DFT results

dissociation of adsorbed CH₃OH into adsorbed CH₃O and H on Rh(100)
functional: harmonic transition-state theory on optB88-vdW//rev-vdW-DF2
remark: the same calculation in rev-vdW-DF2 missed its lab check on barriers
log10 of the rate constant of the forward reaction in s⁻¹ at 200 °C: 8.8
log10 of the rate constant of the forward reaction in s⁻¹ at 300 °C: 9.5
log10 of the rate constant of the forward reaction in s⁻¹ at 400 °C: 9.9
log10 of the backward rate constant in site⁻¹ s⁻¹ at 300 °C and unit coverages: 5.9
log₁₀ of the surface reaction probability per collision from the gas phase at 300 °C: -0.6

the reaction Ir(CH2CHCH2)(CO)3* → Ir(CH2CHCH)(CO)3* + H* on Ir(111)
functional: harmonic transition-state theory on rev-vdW-DF2
remark: this method missed its lab check on barriers; a bond is so stretched that an adsorbate may be little more than its pieces; a ligand is bound by another atom than usual; the barrier may be far too high, as the path may not begin at the reactant's lowest pose; it probably has a faster way to split
log10 of the rate constant of the forward reaction in s⁻¹ at 200 °C: 7.8
log10 of the rate constant of the forward reaction in s⁻¹ at 300 °C: 8.8
log10 of the rate constant of the forward reaction in s⁻¹ at 400 °C: 9.5

reaction MoCp(CO)2(NO)* → Mo(CO)2(NO)* + (Cp)* on Mo(110) precovered with 6.8 O per nm², surface cell area 1.75 nm²
functional: harmonic transition-state theory on optB88-vdW//rev-vdW-DF2
remark: the same calculation in rev-vdW-DF2 missed its lab check on clean surfaces' barriers; an adsorbed state may be short-lived; DFT didn't follow the whole path; the saddle is mainly another motion than the bond's breaking; may be too fast, as any rise to the separated fragments isn't counted
log10 of the rate constant of the forward reaction in s⁻¹ at 200 °C: -22.3
log10 of the rate constant of the forward reaction in s⁻¹ at 300 °C: -16.0
log10 of the rate constant of the forward reaction in s⁻¹ at 400 °C: -11.6

CH₃OH(ads) → CH₂OH(ads) + H(ads) on Ru(0001) at a CH₂CHCHCH₂ precoverage of 2.0 nm⁻², surface cell area 1.02 nm²
functional: harmonic transition-state theory on rev-vdW-DF2
remark: this method missed its lab check on clean surfaces' barriers
log10 of the rate constant of the forward reaction in s⁻¹ at 200 °C: 6.1
log10 of the rate constant of the forward reaction in s⁻¹ at 300 °C: 7.2
log10 of the rate constant of the forward reaction in s⁻¹ at 400 °C: 7.9
log10 of the backward rate constant in site⁻¹ s⁻¹ at 300 °C and unit coverages: 5.1